Computed values

According to DFT (r2SCAN), O5 Sr1 V2 (Pmmn) has a bulk modulus of 71 GPa, a shear modulus of 46 GPa and a Young's modulus of 113 GPa.

According to DFT (r2SCAN), murdochite-type Ni<sub>6</sub>MnO<sub>8</sub> has a bulk modulus of 187 GPa, a shear modulus of 91 GPa and a Young's modulus of 235 GPa.